{"formula": "NaPO3NH3", "sg": "R-3", "xc": "HSE06", "calculated minimum direct energy gap [eV]": 6.86}
{"formula": "CdBeS2", "sg": "Pna2_1", "xc": "HSE06", "calculated minimum direct energy gap [eV]": 3.60, "calculated fundamental gap including spin–orbit effects [eV]": 3.59, "calculated density [g/cm³]": 4.04, "E_compound − E_competing phases [meV atom⁻¹]": 39}
{"formula": "Ca2BiTaO6", "sg": "R3", "xc": "HSE06", "calculated minimum direct energy gap [eV]": 4.30, "calculated fundamental gap including spin–orbit effects [eV]": 3.71}
{"formula": "HgGaS2Cl", "sg": "I-4", "xc": "HSE06", "calculated minimum direct energy gap [eV]": 2.49}
{"formula": "Rb2Cd2AsI3", "sg": "P-4m2", "xc": "HSE06", "calculated minimum direct energy gap [eV]": 2.18, "calculated fundamental gap including spin–orbit effects [eV]": 1.94}
{"formula": "Ni8Cr2O11", "sg": "P-1", "xc": "r2SCAN+U", "calculated minimum direct energy gap [eV]": 3.12}
{"formula": "PbLaRhTiO6", "sg": "R3", "xc": "HSE06", "calculated minimum direct energy gap [eV]": 2.82}
{"formula": "Mg3VO4", "sg": "Cmmm", "xc": "r2SCAN+U", "calculated minimum direct energy gap [eV]": 2.73}
{"formula": "GdBeAlO4", "sg": "Pnma", "xc": "HSE06", "calculated minimum direct energy gap [eV]": 6.23}
{"formula": "ScRhTe", "sg": "P6_3mc", "xc": "HSE06", "calculated minimum direct energy gap [eV]": 0.54, "calculated fundamental gap including spin–orbit effects [eV]": 0.44}
{"formula": "BiOSe", "sg": "I4/mmm", "xc": "HSE06", "calculated minimum direct energy gap [eV]": 1.29}
{"formula": "Cs2SnTeSe2", "sg": "C2/m", "xc": "HSE06", "calculated minimum direct energy gap [eV]": 2.51}